DFT results

When Ti2WFe9 (space group R3m) is calculated with GGA-PBE, the magnetic moment is 1.29 μB per atom.
We ran rev-vdW-DF2 on BiCrS<sub>2</sub>Br<sub>2</sub> (space group Pmm2) (+1.2% uniaxial strain along [010]) and found that its magnetic moment is 0.50 μB per atom.
When ScBi<sub>2</sub>FeO<sub>6</sub> (space group R3) (+3% biaxial strain in the (0001) plane) is calculated with GGA-PBEsol, the magnetic moment is 0.50 μB per atom.
We ran HSEsol on VCuI2F (space group P2/m) (on the lattice of VCuBr2F) and found that its magnetic moment is 0.60 μB per atom.
When K<sub>2</sub>AgFeF<sub>6</sub> (space group Fm-3m) (+2% uniaxial strain along [111], other dimensions held) is calculated with GGA-PBE (remark: not the ground state), the magnetic moment is 0.50 μB per atom.
We ran LAK on VNI (space group Cmmm) (at 6 GPa) and found that its magnetic moment is 0.33 μB per atom.
When MnFeNi<sub>6</sub> (space group P4/mmm) (+2% uniaxial strain along [001]) is calculated with GGA-PBE, the magnetic moment is 1.20 μB per atom.
When CuNi<sub>2</sub>O<sub>4</sub> (space group Fd-3m) is calculated with LDA, the magnetic moment is 0.00 μB per atom.